DFT results

formula  space group  system  theory  workfunction [eV]
MgGa  I41/a  (100) surface  PBEsol  3.73
Mn4Co5Ga  P4/mmm  (001) surface  r2SCAN  4.40
tetragonal Au₂RhIn(110)  P4/mmm, no. 123  -  r2SCAN  4.85
ThSi  Pnma  (001) surface  PBEsol  3.23